Relaxed structures from a DFT study of vanadium (V, which isn't a vacancy) on Al's site in Ga3AlP4 (P-43m)

They can include metastable forms and reference structures, such as a clean host or a free molecule. Learned potentials proposed many of the starting structures, and made any amorphous part.

A periodic cell (Al5Ga18P24V, net moment 2 μB), relaxed in HSE06:
48
Lattice="-5.4595 -5.4595 5.4595 -5.4595 5.4595 5.4595 -5.4595 0 -10.9189" pbc="T T T"
P -6.824 1.369 -6.829
Ga -8.183 -2.719 -5.466
Al -5.46 0.006 -5.463
Ga -8.186 2.725 -5.457
P -9.545 -4.079 -4.085
P -6.82 -1.36 -4.097
P -9.551 1.364 -4.092
Ga -10.922 -2.718 -2.726
Ga -5.459 -2.729 -2.732
Ga -8.186 -0.001 -2.731
Ga -2.737 -0.003 -2.737
Ga -10.914 2.726 -2.727
Ga -5.461 2.731 -2.731
P -6.825 -4.089 -1.365
P -9.552 -1.358 -1.361
P -4.099 -1.363 -1.365
P -12.285 1.367 -1.365
P -6.823 1.367 -1.367
P -9.554 4.096 -1.362
Ga -8.19 -2.73 -0.002
Al -10.921 0.005 0.001
Al -5.459 0.007 -0.001
Ga -8.189 2.73 -0.001
P -9.556 -4.089 1.362
P -12.282 -1.363 1.365
P -6.826 -1.359 1.358
P -9.555 1.367 1.364
P -4.093 1.369 1.365
P -6.827 4.097 1.361
Ga -5.456 -2.718 2.722
Ga -13.644 -0.003 2.735
Ga -8.192 -0.001 2.726
Ga -2.736 0.002 2.734
Ga -5.467 2.727 2.724
P -6.834 -4.08 4.081
P -9.56 -1.358 4.092
P -4.098 -1.358 4.098
P -6.829 1.364 4.09
P -4.09 4.088 4.09
V -5.462 -5.449 5.461
Ga -8.198 -2.719 5.459
Al -10.923 0.005 5.46
Al -5.463 0.008 5.46
Ga -8.194 2.724 5.455
P -6.826 -1.36 6.822
P -9.558 1.367 6.826
P -6.833 4.085 6.83
Ga -8.186 0.004 8.182

A periodic cell (Al5Ga18P24V, charge -1, net moment 3 μB), relaxed in HSE06:
48
Lattice="-5.4595 -5.4595 5.4595 -5.4595 5.4595 5.4595 -5.4595 0 -10.9189" pbc="T T T"
P -6.807 1.36 -6.838
Al -5.451 0.006 -5.473
Ga -8.175 2.736 -5.495
Ga -8.2 -2.733 -5.442
V -10.937 5.331 -5.44
P -9.557 -4.1 -4.116
P -6.817 -1.343 -4.105
P -9.561 1.394 -4.103
Ga -10.89 -2.74 -2.756
Ga -5.464 -2.712 -2.73
Ga -8.198 0.017 -2.744
Ga -2.721 0.038 -2.724
Ga -10.947 2.73 -2.711
P -6.82 -4.083 -1.356
P -14.938 -1.366 -1.436
P -4.089 -1.359 -1.372
P -9.559 -1.346 -1.364
P -6.823 1.373 -1.373
P -9.547 4.101 -1.374
P -12.286 1.351 -1.345
Ga -8.188 -2.707 -0.003
Al -10.922 0.001 0.014
Al -5.455 0.005 -0.014
Ga -8.191 2.738 -0.003
P -4.092 1.359 1.345
P -9.558 -4.082 1.351
P -12.29 -1.362 1.369
P -6.818 -1.343 1.359
P -9.555 1.373 1.37
P -6.835 4.097 1.37
P -1.466 -1.398 1.457
Ga -10.915 -2.714 2.725
Ga -5.483 -2.737 2.747
Ga -13.656 0.037 2.718
Ga -8.181 0.015 2.739
Ga -5.427 2.741 2.716
Ga -2.772 -0.001 2.766
P -6.809 -4.102 4.103
P -4.124 -1.364 4.122
P -9.56 -1.346 4.1
P -6.818 1.395 4.097
Ga -8.172 -2.738 5.431
Al -10.932 0.001 5.47
Al -5.464 0.011 5.46
Ga -8.214 2.725 5.486
P -6.8 -1.368 6.797
P -9.576 1.352 6.834
Ga -8.153 -0.005 8.154

A periodic cell (Al5Ga18P24V, charge -2, net moment 4 μB), relaxed in HSE06:
48
Lattice="-5.4595 -5.4595 5.4595 -5.4595 5.4595 5.4595 -5.4595 0 -10.9189" pbc="T T T"
P -6.851 -1.377 -9.52
P -6.828 1.351 -6.849
Al -5.463 0.013 -5.49
Ga -8.198 2.746 -5.506
Ga -8.203 -2.757 -5.428
P -9.511 -4.115 -4.061
P -6.812 -1.337 -4.106
P -9.564 1.384 -4.107
Ga -2.744 0.028 -2.754
Ga -10.883 -2.758 -2.749
Ga -5.465 -2.707 -2.722
Ga -13.637 -0.052 -2.726
Ga -8.2 0.018 -2.749
Ga -10.96 2.733 -2.726
P -4.085 -1.36 -1.368
P -15.001 -1.345 -1.372
P -9.561 -1.337 -1.359
P -6.822 1.376 -1.379
P -9.553 4.093 -1.371
P -6.8 -4.078 -1.327
P -12.292 1.34 -1.347
Ga -8.186 -2.694 -0.002
Al -10.929 0.004 0.017
Al -5.449 0.015 -0.019
V -0.032 0.019 0.011
Ga -8.192 2.737 -0.003
P -9.575 -4.076 1.323
P -6.814 -1.327 1.349
P -12.291 -1.364 1.369
P -9.558 1.374 1.375
P -4.088 1.353 1.352
P -6.83 4.089 1.369
Ga -10.914 -2.712 2.717
Ga -5.486 -2.749 2.734
Ga -13.634 0.028 2.748
Ga -8.177 0.019 2.742
Ga -2.744 -0.046 2.728
Ga -5.414 2.748 2.738
P -6.863 -4.097 4.036
P -4.114 -1.388 4.114
P -9.567 -1.338 4.099
P -6.817 1.387 4.104
Ga -8.177 -2.752 5.42
Al -10.919 0.008 5.49
Al -5.462 -0.013 5.458
Ga -8.189 2.74 5.503
P -6.804 -1.391 6.802
P -9.551 1.344 6.846

A periodic cell (Al5Ga18P24V, charge -3, net moment 5 μB), relaxed in HSE06:
48
Lattice="-5.4595 -5.4595 5.4595 -5.4595 5.4595 5.4595 -5.4595 0 -10.9189" pbc="T T T"
P -6.805 1.332 -6.858
P -9.563 -1.374 -6.814
P -9.545 4.055 -6.83
Al -5.442 0.015 -5.483
Ga -8.185 2.713 -5.51
Ga -8.204 -2.733 -5.426
P -9.546 -4.069 -4.083
P -6.801 -1.324 -4.099
P -9.56 1.373 -4.102
Ga -10.888 -2.731 -2.744
Ga -5.462 -2.704 -2.72
Ga -13.664 -0.059 -2.703
Ga -8.196 0.019 -2.737
Ga -2.709 0.04 -2.716
Ga -10.969 2.72 -2.733
P -4.076 -1.366 -1.366
P -6.818 1.381 -1.373
P -9.555 4.09 -1.382
P -6.822 -4.074 -1.344
P -9.562 -1.322 -1.343
P -12.307 1.34 -1.337
Ga -8.189 -2.69 0.001
V -16.372 0 -0.004
Al -10.938 0.01 0.023
Al -5.444 0.007 -0.026
Ga -8.191 2.743 -0.003
P -9.56 -4.075 1.344
P -6.815 -1.322 1.345
P -4.075 1.337 1.333
P -12.303 -1.364 1.361
P -9.563 1.382 1.372
P -6.826 4.088 1.381
Ga -10.921 -2.705 2.716
Ga -5.491 -2.735 2.745
Ga -2.715 -0.059 2.698
Ga -13.668 0.04 2.711
Ga -8.186 0.019 2.734
Ga -5.414 2.713 2.728
P -6.836 -4.07 4.088
P -9.583 -1.323 4.096
P -6.823 1.372 4.103
Ga -8.18 -2.729 5.422
Al -10.941 0.015 5.484
Al -5.46 -0.018 5.458
Ga -8.194 2.716 5.507
P -6.816 -1.375 6.811
P -6.831 4.064 6.821
P -9.574 1.333 6.857

A periodic cell (Al5Ga18P24V, charge +2), relaxed in DD-RSH-CAM:
48
Lattice="-5.4595 -5.4595 5.4595 -5.4595 5.4595 5.4595 -5.4595 0 -10.9189" pbc="T T T"
Ga -8.2 0.059 -8.172
P -6.825 1.377 -6.8
Ga -8.167 -2.709 -5.508
Al -5.466 0.001 -5.432
Ga -8.182 2.729 -5.404
P -9.604 -4.132 -4.14
P -6.834 -1.38 -4.094
P -9.554 1.349 -4.098
P -4.093 1.366 -4.08
Ga -10.963 -2.708 -2.712
Ga -8.18 -0.009 -2.723
Ga -2.753 -0.046 -2.745
Ga -10.854 2.729 -2.721
Ga -5.467 2.721 -2.722
P -9.544 -1.382 -1.374
P -4.122 -1.351 -1.354
P -12.27 1.377 -1.38
P -6.825 1.358 -1.357
P -9.563 4.115 -1.345
Ga -8.19 -2.75 -0.002
Al -10.899 0.001 -0.021
Al -5.483 0 0.017
Ga -8.188 2.724 -0.002
P -12.259 -1.35 1.35
P -1.312 -1.307 1.312
P -6.816 4.117 1.345
P -6.835 -1.383 1.372
P -9.553 1.357 1.352
P -4.114 1.377 1.376
Ga -5.417 -2.709 2.709
Ga -13.628 -0.047 2.742
Ga -8.199 -0.009 2.72
Ga -10.914 2.719 2.717
Ga -5.524 2.73 2.717
P -6.776 -4.134 4.141
P -9.547 -1.378 4.091
P -4.087 -1.35 4.085
P -6.824 1.349 4.095
P -12.287 1.365 4.077
Al -10.913 0.002 5.431
Ga -8.198 2.728 5.398
V -5.466 -5.443 5.466
Ga -8.212 -2.709 5.503
Al -5.459 0.007 5.457
P -6.832 -1.346 6.83
P -9.554 1.376 6.803
Ga -8.179 0.057 8.168
P -9.619 -1.298 9.613

A periodic cell (Al5Ga18P24V, charge +1, net moment 1 μB), relaxed in DD-RSH-CAM:
48
Lattice="-5.4595 -5.4595 5.4595 -5.4595 5.4595 5.4595 -5.4595 0 -10.9189" pbc="T T T"
Ga -8.182 0.031 -8.191
P -6.812 1.364 -6.814
P -9.587 4.087 -6.783
V -10.926 -5.447 -5.451
Ga -8.164 -2.7 -5.49
Al -5.451 0.005 -5.444
Ga -8.179 2.714 -5.431
P -9.573 -4.07 -4.127
P -6.819 -1.358 -4.097
P -9.553 1.347 -4.095
Ga -10.944 -2.706 -2.717
Ga -8.182 -0.005 -2.722
Ga -2.734 -0.023 -2.728
Ga -10.885 2.72 -2.723
Ga -5.462 2.729 -2.725
P -6.835 -4.092 -1.38
P -9.553 -1.365 -1.362
P -4.109 -1.36 -1.357
P -12.279 1.366 -1.367
P -6.82 1.363 -1.359
P -9.559 4.107 -1.356
Ga -8.19 -2.736 -0.002
Al -10.912 0.003 -0.006
Al -5.468 0.003 0.004
Ga -8.189 2.73 -0.002
P -9.546 -4.092 1.376
P -12.271 -1.359 1.353
P -6.826 -1.366 1.36
P -9.557 1.364 1.356
P -4.102 1.368 1.364
P -6.82 4.107 1.355
Ga -5.436 -2.707 2.713
Ga -13.646 -0.025 2.724
Ga -8.198 -0.006 2.719
Ga -10.918 2.728 2.72
Ga -5.492 2.723 2.72
P -6.805 -4.073 4.126
P -9.561 -1.357 4.094
P -4.085 -1.346 4.083
P -6.825 1.347 4.09
Al -10.93 0.004 5.441
Ga -8.204 2.71 5.426
Ga -8.214 -2.7 5.484
Al -5.46 0.004 5.458
P -6.836 -1.344 6.833
P -9.57 1.361 6.814
P -6.803 4.077 6.789
Ga -8.198 0.03 8.189

A periodic cell (Al5Ga18P24V, net moment 2 μB), relaxed in DD-RSH-CAM:
48
Lattice="-5.4595 -5.4595 5.4595 -5.4595 5.4595 5.4595 -5.4595 0 -10.9189" pbc="T T T"
P -6.812 1.358 -6.826
Ga -8.178 -2.714 -5.462
Al -5.453 0.002 -5.466
Ga -8.182 2.72 -5.464
P -9.536 -4.069 -4.076
P -6.812 -1.35 -4.099
P -9.557 1.364 -4.098
Ga -10.919 -2.712 -2.721
Ga -5.46 -2.727 -2.731
Ga -8.192 -0.001 -2.732
Ga -2.74 0.003 -2.742
Ga -10.918 2.721 -2.721
P -6.817 -4.092 -1.355
P -4.096 -1.362 -1.366
P -9.56 -1.348 -1.351
P -12.283 1.357 -1.354
P -6.823 1.364 -1.368
P -9.553 4.099 -1.366
Ga -8.189 -2.725 -0.002
Al -10.922 0.005 0.011
Al -5.46 0.003 -0.014
Ga -8.191 2.729 -0.002
P -6.822 -1.348 1.35
P -9.562 -4.091 1.353
P -12.283 -1.363 1.362
P -1.386 -1.386 1.383
P -9.556 1.364 1.365
P -4.1 1.357 1.35
P -6.826 4.097 1.362
Ga -10.92 -2.727 2.728
Ga -5.462 -2.713 2.718
Ga -13.638 0.003 2.737
Ga -8.19 -0.001 2.731
Ga -2.74 0.002 2.736
Ga -5.46 2.723 2.718
P -6.845 -4.069 4.074
P -9.568 -1.351 4.099
P -4.102 -1.358 4.1
P -6.821 1.364 4.095
P -4.083 4.08 4.082
V -5.466 -5.45 5.464
Ga -8.201 -2.713 5.459
Al -10.926 0.003 5.466
Al -5.459 0.007 5.457
Ga -8.2 2.719 5.458
P -6.817 -1.355 6.815
P -9.566 1.358 6.827
Ga -8.182 0 8.181

A periodic cell (Al5Ga18P24V, charge -1, net moment 3 μB), relaxed in DD-RSH-CAM:
48
Lattice="-5.4595 -5.4595 5.4595 -5.4595 5.4595 5.4595 -5.4595 0 -10.9189" pbc="T T T"
P -6.8 1.356 -6.837
Al -5.448 0.005 -5.476
Ga -8.169 2.732 -5.496
Ga -8.195 -2.726 -5.44
V -10.941 5.319 -5.435
P -9.547 -4.087 -4.107
P -6.81 -1.337 -4.106
P -9.562 1.393 -4.106
Ga -10.887 -2.733 -2.751
Ga -13.605 -0.005 -2.772
Ga -5.463 -2.713 -2.73
Ga -8.198 0.016 -2.744
Ga -2.724 0.044 -2.728
Ga -10.946 2.723 -2.703
P -14.925 -1.38 -1.451
P -4.089 -1.355 -1.374
P -9.56 -1.339 -1.358
P -6.821 1.371 -1.371
P -9.546 4.102 -1.372
P -6.813 -4.084 -1.349
P -12.284 1.346 -1.337
Ga -8.188 -2.707 -0.003
Al -10.923 -0.001 0.018
Al -5.454 0.005 -0.019
Ga -8.191 2.736 -0.003
P -9.564 -4.083 1.345
P -4.093 1.355 1.336
P -12.289 -1.359 1.37
P -6.817 -1.335 1.351
P -9.557 1.37 1.368
P -6.836 4.098 1.369
P -1.485 -1.419 1.476
Ga -10.916 -2.715 2.725
Ga -5.486 -2.729 2.739
Ga -13.652 0.042 2.722
Ga -8.181 0.015 2.739
Ga -5.426 2.736 2.709
Ga -2.78 0.001 2.774
P -6.817 -4.089 4.092
P -4.13 -1.363 4.127
P -9.567 -1.341 4.102
P -6.816 1.394 4.098
Ga -8.176 -2.732 5.428
Al -10.934 -0.001 5.473
Al -5.464 0.016 5.46
Ga -8.222 2.719 5.484
P -6.794 -1.366 6.792
P -9.583 1.347 6.834

A periodic cell (Al5Ga18P24V, charge -2, net moment 4 μB), relaxed in DD-RSH-CAM:
48
Lattice="-5.4595 -5.4595 5.4595 -5.4595 5.4595 5.4595 -5.4595 0 -10.9189" pbc="T T T"
P -9.57 -1.391 -6.804
P -6.833 1.344 -6.845
P -9.552 4.085 -6.812
Al -5.462 0.002 -5.495
Ga -8.199 2.716 -5.491
Ga -8.187 -2.753 -5.429
P -12.258 -1.39 -4.115
P -6.798 -1.34 -4.107
P -9.559 1.358 -4.098
P -4.127 1.369 -4.15
P -12.274 4.078 -4.091
P -9.471 -4.087 -4.006
Ga -2.778 -0.002 -2.79
Ga -10.891 -2.751 -2.725
Ga -5.463 -2.706 -2.717
Ga -13.639 -0.046 -2.711
Ga -8.187 -0.002 -2.737
Ga -10.948 2.714 -2.734
P -4.086 -1.359 -1.358
P -6.815 1.377 -1.384
P -9.555 4.083 -1.363
P -6.799 -4.086 -1.32
P -9.569 -1.328 -1.346
P -12.281 1.343 -1.343
Ga -8.191 -2.691 -0.003
Al -10.921 0.007 0.031
Al -5.46 0.014 -0.033
Ga -8.182 2.741 0.001
P -6.815 -1.317 1.337
P -4.099 1.345 1.347
P -12.292 -1.364 1.36
P -9.557 1.375 1.373
P -6.81 4.089 1.37
Ga -10.91 -2.703 2.712
Ga -5.481 -2.729 2.712
Ga -8.191 0.003 2.737
Ga -2.735 -0.044 2.713
Ga -5.423 2.719 2.748
Ga -13.608 0.002 2.779
P -6.946 -4.034 3.971
P -9.586 -1.328 4.109
P -6.819 1.359 4.105
V -5.495 -5.315 5.432
Ga -8.206 -2.731 5.437
Al -10.921 0.015 5.492
Al -5.457 -0.006 5.459
Ga -8.177 2.721 5.495
P -9.545 1.345 6.853

A periodic cell (Al5Ga18P24V, charge -3, net moment 5 μB), relaxed in DD-RSH-CAM:
48
Lattice="-5.4595 -5.4595 5.4595 -5.4595 5.4595 5.4595 -5.4595 0 -10.9189" pbc="T T T"
P -6.835 -1.366 -9.541
P -9.459 3.986 -6.892
P -9.569 -1.359 -6.807
P -6.791 1.325 -6.833
Al -5.437 -0.009 -5.475
Ga -8.16 2.678 -5.475
Ga -8.208 -2.733 -5.427
P -9.562 -4.075 -4.067
P -12.257 -1.36 -4.115
P -6.806 -1.338 -4.102
P -9.57 1.367 -4.088
Ga -10.899 -2.721 -2.722
Ga -5.46 -2.717 -2.727
Ga -13.632 -0.031 -2.735
Ga -8.193 0.008 -2.733
Ga -2.733 0.036 -2.726
Ga -10.957 2.735 -2.724
P -4.085 -1.365 -1.364
P -6.812 1.372 -1.372
P -9.545 4.088 -1.37
P -6.818 -4.082 -1.345
P -9.568 -1.329 -1.342
P -12.296 1.351 -1.336
Ga -8.193 -2.706 -0.001
Al -10.932 0.01 0.022
Al -5.453 -0.001 -0.028
Ga -8.176 2.74 0
P -9.573 -4.086 1.339
P -6.817 -1.33 1.346
P -4.096 1.334 1.335
P -12.298 -1.357 1.359
P -9.558 1.375 1.362
P -6.819 4.106 1.38
Ga -10.917 -2.708 2.719
Ga -5.492 -2.721 2.747
Ga -13.66 0.034 2.726
Ga -8.19 0.012 2.737
Ga -2.729 -0.034 2.724
Ga -5.441 2.697 2.717
P -6.898 -4.024 4.084
P -9.595 -1.316 4.106
P -6.827 1.369 4.112
Ga -8.221 -2.691 5.449
Al -10.94 0.024 5.483
Al -5.455 -0.001 5.456
Ga -8.194 2.73 5.504
P -9.579 1.35 6.854
V -10.885 -0.027 10.815
